Computed values

With r²SCAN+D3(BJ)-ATM, we obtain for the (10-10) face of Al3Pt2 [P-3m1, #164] (3.6 Å film) a WF of 4.62 eV.

Calculations on a two-dimensional structure of PtSeTe [P3m1, #156] (2 layers) with GGA-PBE (remark: doubtful) yield a WF of 5.05 eV.

Calculations on the (010) face of SiTi [Cmmm, #65] (6.2 Å film) with GGA-PBEsol yield a WF of 3.66 eV.

Calculations on a two-dimensional structure of HfSeSn2Te5 with GGA-PBEsol (remark: doubtful) yield a WF of 5.36 eV.

With revPBE, we obtain for the (001) face of orthorhombic GeNi [Pnma, #62] (5.7 Å film) a WF of 4.19 eV.

Calculations on the (100) surface of CoNiSi4 [C2/m] (12.3 Å film) with GGA-PBE yield a WF of 4.89 eV.

Calculations on the (001) face of AuNi2Sn [Cmcm, #63] (4.3 Å film) with GGA-PBEsol yield a WF of 4.66 eV.

With LDA, we obtain for the (11-20) face of Al2Cu [P-3m1, #164] (7.1 Å film) a WF of 4.40 eV.

With r²SCAN+rVV10, we obtain for a slab model of the (100) surface of PSnSr (about 9 Å thick (on the ordered crystal's own axes), with Cd for the outermost Sn) a WF of 3.75 eV.

With GGA-PBEsol, we obtain for the (010) surface of CoFe [P21/m] (12.0 Å film) a WF of 4.68 eV.

In the lab, MoN (phase not stated) shows a work function of 5.33 eV (capacitor top electrode material). Calculations on the (11-20) face of delta1-MoN (4.3 Å film) with GGA-PBEsol yield a WF of 4.20 eV.

With r²SCAN, we obtain for the (100) face of MoNb [P2/m, #10] (6.5 Å film) a WF of 3.76 eV.

With GGA-PBEsol, we obtain for the (110) face of C3Hf2Ti [I4/mmm, #139] (9.0 Å film) a WF of 4.15 eV.

With GGA-PBEsol, we obtain for the (010) face of NiPtSi2 [Pmn21, #31] (10.8 Å film) a WF of 4.94 eV.

Calculations on the (101) surface of NaBi [P4/mmm] (14.1 Å film) with GGA-PBE yield a WF of 3.38 eV.

Calculations on the (100) face of IrLaSi3 [I4mm, #107] (8.6 Å film) with r²SCAN yield a WF of 4.08 eV.